Calculated properties

ZnO, K-on-Zn substitution, charge 0, spin 1/2, about Cs symmetry, nucleus: Zn with 4 O at 1.93 to 2.04 Å, 2.04 Å from the atom with the most spin, mean of 2 alike by PBEsol on HSE06 geometries (remark: another electronic state than HSE06's; the isotropic part lacks core polarization) => isotropic ⁶⁷Zn hyperfine coupling a -9.42 MHz, axial ⁶⁷Zn hyperfine coupling b (A∥ = a + 2b) -1.22 MHz
AlN, Zn_{Al}–Zn_{Al}, charge -1, spin 1/2, about Cs symmetry, nucleus: Zn with 4 N at 1.97 to 2.10 Å, part of the defect, 2.1 Å from the atom with the most spin by HSE (remark: the isotropic part lacks core polarization) => isotropic ⁶⁷Zn hyperfine coupling a -39.1 MHz, axial ⁶⁷Zn hyperfine coupling b (A∥ = a + 2b) 7.54 MHz